Simulation summary

NaAgC$_{2}$ [P4/mmm] by DFT-r2SCAN => hole effective mass (harmonic mean over directions) 0.894 m₀
Cu2B2S2TeSe [C2] by HSE03+SOC => hole effective mass (harmonic mean over directions) 0.362 m₀, Voigt–Reuss–Hill shear modulus 49.45 GPa, VRH Young's modulus 125.7 GPa, highest zone-center phonon frequency of the computed cell 649.3 cm^-1, ΔH$_{mix}$ relative to CuBSSe (I212121) and CuBSTe (I212121) 8.938 meV/atom, Poisson's ratio from the Hill-averaged bulk and shear moduli 0.271
TlZnCl$_{3}$ [C2/m] by r2SCAN+SOC (remark: doubtful) => hole effective mass (harmonic mean over directions) 1.598 m₀
Cs2Rh2Se3S [Cm] by r2SCAN+SOC (remark: doubtful) => hole effective mass (harmonic mean over directions) 0.979 m₀
Cs4Ca2Cl4IBr3 [Amm2] by DFT-PBEsol (remark: doubtful) => hole effective mass (harmonic mean over directions) 1.587 m₀
Ga$_{5}$As$_{3}$Se$_{3}$ [Pmm2] by HISS => hole effective mass (harmonic mean over directions) 0.644 m₀, Voigt–Reuss–Hill shear modulus 33.61 GPa, VRH Young's modulus 83.66 GPa, Poisson's ratio from the Hill-averaged bulk and shear moduli 0.244, polycrystalline longitudinal sound velocity 4.389 km/s, transverse acoustic velocity v$_{T}$ in polycrystalline form 2.552 km/s
Ba$_{2}$SiTeS$_{3}$ [Cc] by TASK (remark: doubtful) => hole effective mass (harmonic mean over directions) 0.717 m₀
As$_{2}$Se$_{3}$ [P$\bar{3}$m1], 2D sheet, thickness of 2 layers by GLLB-SC => hole effective mass (harmonic mean over directions) 0.619 m₀
SiSe [Cmc2$_{1}$] by rVV10 => hole effective mass (harmonic mean over directions) 1.125 m₀
MgGaAlSe$_{2}$S$_{2}$ [C2] by DFT-PBEsol (remark: doubtful) => hole effective mass (harmonic mean over directions) 0.560 m₀
Ca4GeTe4Se [I4] by DFT-r2SCAN => hole effective mass (harmonic mean over directions) 0.722 m₀, ΔH$_{mix}$ relative to Ca$_{4}$GeSe$_{5}$ (I4) and Ca$_{4}$GeTe$_{5}$ (I4) 10.98 meV/atom
MgSc$_{2}$SnO$_{6}$ [P$\bar{3}$m1] by DFT-PBEsol (remark: doubtful) => hole effective mass (harmonic mean over directions) 1.652 m₀
HBiSe$_{2}$O$_{6}$ [Cmc2$_{1}$] by HLE16 => hole effective mass (harmonic mean over directions) 2.649 m₀
Pb$_{6}$STe$_{4}$Se [Cm] by DFT-r2SCAN (remark: doubtful) => hole effective mass (harmonic mean over directions) 0.150 m₀
SrBi2HfS5O [P1] by DFT-r2SCAN => hole effective mass (harmonic mean over directions) 0.855 m₀, ΔH$_{mix}$ relative to SrBi$_{2}$HfO$_{6}$ (R3) and SrBi$_{2}$HfS$_{6}$ (R3) -16.26 meV/atom
Al1 Bi1 Pt2 Zr2 [I-42d] by optB88-vdW (remark: doubtful) => hole effective mass (harmonic mean over directions) 1.496 m₀
RaSb2O6 [P-31m] by r2SCAN+D4 (remark: doubtful) => hole effective mass (harmonic mean over directions) 1.855 m₀
NaN3 [C2/m] by BLYP+D3 => hole effective mass (harmonic mean over directions) 2.268 m₀
MoO$_{2}$Cl$_{2}$ [Cc] by DFT (LDA) => hole effective mass (harmonic mean over directions) 2.217 m₀
NiO2 [P63mc], sheet, 4 layers by rVV10 (remark: doubtful: two programs disagree under rVV10) => hole effective mass (harmonic mean over directions) 2.902 m₀
Rb2AgCl7 [C2/m] by HISS (remark: doubtful) => hole effective mass (harmonic mean over directions) 3.904 m₀
PbCuF$_{4}$ [C2/m] by DFT-r2SCAN => hole effective mass (harmonic mean over directions) 1.666 m₀, maximum local spin moment 0.747 Bohr magnetons
Ba$_{3}$Sr$_{5}$Bi$_{8}$O$_{20}$ [Pm] by DFT-PBEsol => hole effective mass (harmonic mean over directions) 1.514 m₀, ΔH$_{mix}$ relative to Sr$_{2}$Bi$_{2}$O$_{5}$ (Pnma) and Ba$_{2}$Bi$_{2}$O$_{5}$ (Pnma) 4.632 meV/atom
CsRbSn4Br10 [I422] by DFT-PBEsol => hole effective mass (harmonic mean over directions) 1.483 m₀, ΔH$_{mix}$ relative to RbSn$_{2}$Br$_{5}$ (I4/mcm) and CsSn$_{2}$Br$_{5}$ (I4/mcm) 0.620 meV/atom